Computed values

HSEsol gives the (100) surface of Rb₂CaCl₂I₂ (No. 139) (10.6 Å slab) (remark: doubtful: it includes the strain energy of another functional's geometry) a surface energy of 0.19 J/m².
HSE gives the (101) surface of Ag₂HgI₄ (No. 121) (22.6 Å slab) a surface energy of 0.07 J/m².
rev-vdW-DF2 gives the (010) surface of PbCdSn₂Te₄ (No. 12) (6.6 Å slab) (remark: doubtful: it includes the strain energy of another functional's geometry) a surface energy of 0.48 J/m².
GGA-PBEsol gives the (010) surface of Cr₅Al (No. 65) (12.1 Å slab) (remark: doubtful) a surface energy of 3.43 J/m².
r²SCAN gives the (100) surface of Co₅Pt₄ (No. 139) (7.8 Å slab) a surface energy of 2.22 J/m².
r²SCAN predicts that the (110) surface of Zr₅VRu₄ (No. 123) (6.8 Å slab) (remark: doubtful) has a surface energy of 2.07 J/m².
HSE predicts that the (100) surface of Rh₂Pt (No. 62) (8.1 Å slab) (remark: doubtful: it includes the strain energy of another functional's geometry) has a surface energy of 2.37 J/m².
r²SCAN gives the (001) surface of Ta₃Mo (No. 51) (9.2 Å slab) a surface energy of 2.67 J/m².
r²SCAN gives the (112̄0) surface of Y₄PtZn₂Al (No. 166) (7.5 Å slab) a surface energy of 1.14 J/m².
HISS predicts that the (112̄0) surface of Ni₂Ag₂In₅Bi (No. 156) (4.5 Å slab) (remark: doubtful: it includes the strain energy of another functional's geometry) has a surface energy of 0.55 J/m².
DFT-LDA predicts that the (112̄0) surface of YAuSi (No. 187) (6.4 Å slab) (remark: doubtful: it includes the strain energy of another functional's geometry) has a surface energy of 1.67 J/m².
GGA-PBEsol predicts that the (100) surface of Na₂CdTiO₄ (No. 82) (10.2 Å slab) has a surface energy of 0.86 J/m².
r2SCAN+D3(BJ) gives the (100) surface of La3Ir (Pnma) (7.3 Å film) a surface energy of 1.13 J/m².
r²SCAN predicts that the (100) surface of Cs₃AgF₄ (No. 71) (8.1 Å slab) has a surface energy of 0.27 J/m².
r²SCAN gives the (100) surface of Ba₂SrAg (No. 62) (4.2 Å slab) a surface energy of 0.42 J/m².
r²SCAN predicts that the (100) surface of Ni₂HfGe₂ (No. 139) (5.7 Å slab) has a surface energy of 1.94 J/m².